DFT results

When Si4C3Ge [Cm, #8] (uniaxially strained by -4.5% along [100]) is calculated with PBEsol, the density of states within about 0.2 eV of the Fermi level is 0.119 states/eV per atom and the uniaxial stress, positive in tension is -12.50 GPa. We ran PBEsol on InPb4Te5 [I4/mmm, #139] (uniaxially strained by -1% along [100]) (remark: doubtful: the k-mesh, or the interpolation on it, may be too coarse) and found that its density of states within about 0.2 eV of the Fermi level is 0.160 states/eV per atom. We ran PBEsol on Mn2Co2N [Cmmm, #65] and found that its density of states within about 0.2 eV of the Fermi level is 0.740 states/eV per atom, its spin polarisation near the Fermi level is 22.62 % and its largest spin moment on one atom is 2.522 μB. When NaCuAs [P63/mmc, #194] is calculated with PBE, the density of states within about 0.2 eV of the Fermi level is 0.646 states/eV per atom, the shear modulus (Hill average) is 19.32 GPa, the Young's modulus (Hill average) is 50.03 GPa, the elastic constant C11 is 115.2 GPa, the elastic constant C12 is 58.51 GPa and the elastic constant C13 is 14.97 GPa. We ran PBEsol on BaZrIn3Sn3 [P4mm, #99] (in the unit cell of CaZrIn3Sn3) and found that its density of states within about 0.2 eV of the Fermi level is 0.485 states/eV per atom. We ran r2SCAN on PbSnGe2 [P-4m2] and found that its density of states within about 0.2 eV of the Fermi level is 0.069 states/eV per atom. When MoNb2N3 [P-3m1] is calculated with PBE, the density of states within about 0.2 eV of the Fermi level is 0.558 states/eV per atom. We ran PBE on TaN [P63/mmc, #194] ((11-20) in-plane biaxial strain of -1%) and found that its density of states within about 0.2 eV of the Fermi level is 0.168 states/eV per atom, its mean Fermi velocity is 4.346 10⁵ m/s, its energy relative to the unstrained cell is 4.581 meV/atom and its mean in-plane stress, positive in tension is -6.959 GPa. We ran PBEsol on SnSi3C2Ge2 [Cm, #8] and found that its density of states within about 0.2 eV of the Fermi level is 0.106 states/eV per atom. When SrAl2SnO6 [P4/mmm, #123] is calculated with TPSS, the density of states within about 0.2 eV of the Fermi level is 0.210 states/eV per atom. When Ti3Cr3S [Cm, #8] ((010) in-plane biaxial strain of +2.4%) is calculated with PBEsol, the density of states within about 0.2 eV of the Fermi level is 0.769 states/eV per atom. When GeSi4C [Imm2, #44] (uniaxially strained by +2% along [001]) is calculated with PW91, the density of states within about 0.2 eV of the Fermi level is 0.055 states/eV per atom. We ran PBE on BaPbH6 [R-3m, #166] (remark: doubtful) and found that its density of states within about 0.2 eV of the Fermi level is 0.026 states/eV per atom. When VS2 [P-3m1, #164] is calculated with rev-vdW-DF2, the density of states within about 0.2 eV of the Fermi level is 0.726 states/eV per atom, the mean Fermi velocity is 3.160 10⁵ m/s, the shear modulus (Hill average) is 37.93 GPa, the Young's modulus (Hill average) is 91.05 GPa, the elastic constant C11 is 183.4 GPa and the elastic constant C12 is 31.26 GPa. When LaMnFeGe2 [I-4m2, #119] (uniaxially strained by +1.5% along [110]) is calculated with RPBE (remark: doubtful), the density of states within about 0.2 eV of the Fermi level is 0.581 states/eV per atom, the spin polarisation near the Fermi level is 25.13 % and the largest spin moment on one atom is 3.060 μB. We ran LAK on PtNiGe2 [Pmc21, #26] ((001) in-plane biaxial strain of -1.6%) and found that its density of states within about 0.2 eV of the Fermi level is 0.257 states/eV per atom. We ran PBEsol on CoPt2Ni [I-4m2] and found that its density of states within about 0.2 eV of the Fermi level is 1.210 states/eV per atom, its mean Fermi velocity is 2.829 10⁵ m/s, its spin polarisation near the Fermi level is -52.67 %, its largest spin moment on one atom is 1.827 μB, its Drude plasma energy (mean over directions) is 5.370 eV and its Drude plasma energy (in the basal plane) is 5.578 eV. When MnRuCo2Pb2 [P-3m1, #164] (uniaxially strained by +0.75% along [1-100]) is calculated with PBE, the density of states within about 0.2 eV of the Fermi level is 0.588 states/eV per atom, the spin polarisation near the Fermi level is 14.28 %, the largest spin moment on one atom is 3.482 μB, the energy relative to the unstrained cell is 0.326 meV/atom and the uniaxial stress, positive in tension is 0.896 GPa. We ran RPBE on Co3Pd [C2/m, #12] (non-spin-polarized) and found that its density of states within about 0.2 eV of the Fermi level is 2.426 states/eV per atom and its mean Fermi velocity is 1.963 10⁵ m/s. We ran BLYP on PtPdSi [F-43m, #216] and found that its density of states within about 0.2 eV of the Fermi level is 0.491 states/eV per atom and its mean Fermi velocity is 6.463 10⁵ m/s. We ran PBEsol on GaBAsSb [R3m, #160] (remark: doubtful) and found that its density of states within about 0.2 eV of the Fermi level is 0.351 states/eV per atom. When Ga [I-43d, #220] ((111) in-plane biaxial strain of -0.5%) is calculated with LAK, the density of states within about 0.2 eV of the Fermi level is 0.360 states/eV per atom. When a sheet of Co2AsI (on the lattice of Fe2AsI) is calculated with PBEsol (remark: doubtful), the density of states within about 0.2 eV of the Fermi level is 1.009 states/eV per atom. We ran PBEsol on Zn2SSe [R-3m] and found that its density of states within about 0.2 eV of the Fermi level is 0.261 states/eV per atom, its mean Fermi velocity is 3.928 10⁵ m/s, its shear modulus (Hill average) is 43.07 GPa, its Young's modulus (Hill average) is 111.5 GPa, its elastic constant C11 is 145.5 GPa and its elastic constant C12 is 66.31 GPa.